- protonolysis reaction InCl2I(g) + HI(g) → InClI2(g) + HCl(g): transition-state theory with Eckart tunneling on ωB97M-V//ωB97X-D3(BJ) (remark: this method missed its lab check on rates; overstated, as the saddle lies below the reactants) log10 of the reaction probability per collision (100 °C, high-pressure limit) -3.0, log10 of the reaction probability per collision (200 °C, high-pressure limit) -3.2, log10 of the reaction probability per collision (300 °C, high-pressure limit) -3.3, log10 of the reaction probability per collision (400 °C, high-pressure limit) -3.3
- gas-phase dissociative electron attachment e⁻ + Hf(NHMe)(NMe2)3 → Hf(NMe2)3⁻ + NHMe: B2GP-PLYP-D3(BJ)//ωB97X-D3(BJ) (remark: not checked against measurements) thermochemical threshold energy at 0 K 4.15 eV
- densified non-crystalline SiO2, reaction Si-O + NH3 → Si-NH2 + H-O of one molecule with one Si-O bond, for one 1.64 Å Si–O bond chosen for its low-energy transition state, attacked Si coordinated by 4 O, leaving O by 2 Si, Si–O–Si angle 122°: r²SCAN on r²SCAN+rVV10 geometries (remark: barely checked against measurements; the glass is a bond-switching model; probably about 0.2 eV too low, to judge by coupled cluster on molecules) transition-state energy (relative to the free gas and the empty glass) 0.79 eV, activation barrier (from the molecule's lowest state beside the bond) 0.92 eV
- Ta(NtBu)(NEt2)3 adsorbed on Si(111), with one CH3 on each top Si atom, adsorbed without dissociation, 0.65/nm²: r²SCAN+rVV10 net Bader charge on the adsorbate -0.01 e, vacuum level shift on adsorption -0.09 eV
- β-Ga2O3 (C2/m), Zn-Zn pair (Zn_Ga–Zn_Ga), charge -1, spin 1/2, on the Ga site with 4 O at a mean 1.84 Å and the Ga site with 4 O at a mean 1.84 Å, about Cs symmetry, nucleus: Zn with 4 O at 1.89 to 1.99 Å, part of the defect, 1.99 Å from the atom with the most spin, mean of 2 alike: r²SCAN on HSE06 geometries (remark: the isotropic part lacks core polarization) isotropic ⁶⁷Zn hyperfine coupling a -14.4 MHz, axial ⁶⁷Zn hyperfine coupling b (A∥ = a + 2b) -2.50 MHz
- hexagonal Si3 Ti5 (P6_3/mcm), V_Si–H complex, H adjacent to 3 Ti: r2SCAN (remark: rough, from a coarse k-mesh) relaxation volume -3.8 Å³
- amorphous 3:2:1 indium-gallium-zinc oxide, O atom (bonded to 1 In and 2 Ga; 3.41 Å from the defect) at an O vacancy holding one H (charge +1; as H on metal; the missing O was bonded to 1 In, 1 Ga and 1 Zn; nearest metals Ga at 1.7 Å, In at 2.0 Å, Zn at 3.2 Å, Ga at 3.2 Å and In at 3.7 Å): LAK on r²SCAN geometries (remark: such values missed their lab check; a learned potential made the glass; includes a lasting rearrangement of the glass) quadrupole coupling C_Q of ¹⁷O 3.73 MHz
- Zn2SnO4 (P4122), Na on Sn's site, with the pure elements as reservoirs: rev-vdW-DF2 with HSE06 band edges (remark: not checked against measurements) formation energy with Fermi level in mid gap 5.59 eV, most stable charge with Fermi level in mid gap -1 e